First-principles data

The (010) surface of YMnB (Cmcm) (slab: large) was studied in the study of adsorption in BEEF-vdW (on RPBE's structures), where its BEEF-vdW ensemble uncertainty in the O adsorption energy equals 0.44 eV. Within the study of adsorption in BEEF-vdW (on RPBE's structures), the (11-20) surface of Ti3Mn2Rh (P-3m1) (slab: large) is found to have a BEEF-vdW ensemble uncertainty in the O adsorption energy of 0.24 eV. Within the study of adsorption in BEEF-vdW (on RPBE's structures), the (101) face of ScRhSb (Pnma, No. 62) (slab: large) is found to have a BEEF-vdW ensemble uncertainty in the O adsorption energy of 0.35 eV. The (001) face of Mn$_3$Fe$_4$ (I4/mmm, No. 139) was studied in the study of adsorption in BEEF-vdW (on RPBE's structures), where its BEEF-vdW ensemble uncertainty in the O adsorption energy equals 0.25 eV. The (001) face of Sc$_4$CSb$_2$ (I4/mmm, No. 139) was studied in the study of adsorption in BEEF-vdW (on RPBE's structures), where its BEEF-vdW ensemble uncertainty in the O adsorption energy equals 0.45 eV. The (0001) face of ScVB$_4$ (P6/mmm, No. 191) was studied in the study of adsorption in BEEF-vdW (on RPBE's structures), where its BEEF-vdW ensemble uncertainty in the O adsorption energy equals 0.30 eV. The (110) face of Fe$_3$Co$_4$Ge (Im-3m, No. 229) (slab: large) was studied in the study of adsorption in BEEF-vdW (on RPBE's structures), where its BEEF-vdW ensemble uncertainty in the O adsorption energy equals 0.22 eV.